First-principles data

Compound & Case & Theory & Remark & net atomic charge of H from Bader analysis [e] \\
\hline
an O vacancy holding one H in amorphous InGaZnO4 of low density (4.75 g/cm³) & charge 0, with H bonded to In at 1.90 Å, In at 1.97 Å, and 2.65 Å from the nearest O & r2SCAN & a learned potential made the glass & -0.39 \\
V_OH defect (one H inside an O vacancy) in a-In-Ga-Zn-O with In:Ga:Zn = 1:3:6 & charge 0, with H bonded to Ga at 1.55 Å, and 2.40 Å from the nearest O & r2SCAN & a learned potential made the glass & -0.40 \\